DFT results

At the hybrid DFT (HSE06) level, a pair made of N on the O site and Sc on the Hf site in hafnia (HfO2) in Pca2_1, no. 29 (charge +1, spin 1/2, on the O site with 3 Hf at a mean 2.10 Å, about C1 symmetry, nucleus: Hf with 7 O at 2.09 to 2.29 Å, 3.08 Å from the atom with the most spin) (remark: the electron may be partly the host's own) shows a net spin on the atom (in its Voronoi cell) of 0.008 electrons, a net s spin on the atom (in its PAW sphere) of 0.001 electrons, a net p spin on the atom (in its PAW sphere) of 0.001 electrons and a net d spin on the atom (in its PAW sphere) of 0.006 electrons. According to PBEsol on HSE06 geometries, a pair made of P on the C site and vanadium on the Si site in 4H-silicon carbide in P6_3mc, no. 186 (4H polytype, charge 0, spin 1, on the quasi-cubic site of C and the quasi-cubic site of Si, about C3v symmetry, nucleus: Si with 4 C at 1.84 to 1.90 Å, 3.17 Å from the atom with the most spin, mean of 6 alike) has a net spin on the atom (in its Voronoi cell) of 0.009 electrons.